Computed values

Within PW91, B3 ZnO (ε_biax = +0.75% in the (001) plane) is found to have a computed minimum vertical band gap of 0.693 eV. In the lab, unstrained ZnO (zinc blende, F-43m) shows a band gap of 3.27 eV.
NaCl-type ScAs (pressurized to 5 GPa) was studied in PET-OMAD-S (machine-learned potential), where its isotropic shear modulus μ (Hill approximation) equals 55.51 GPa, its VRH-averaged elastic modulus E equals 141.1 GPa, its elastic stiffness c11 equals 250.0 GPa, its elastic stiffness c12 equals 29.01 GPa, its elastic stiffness c44 equals 33.66 GPa and its VRH Poisson's ratio equals 0.271.
Within PBEsol+D3(BJ), cubic PbSnSr6O2 [No. 225] is found to have a cell volume per atom of 26 Å^3/atom.
Within MACE-MPA-0 (machine-learned potential), trigonal Sn2CuPd [No. 164] is found to have a cell volume per atom of 20 Å^3/atom.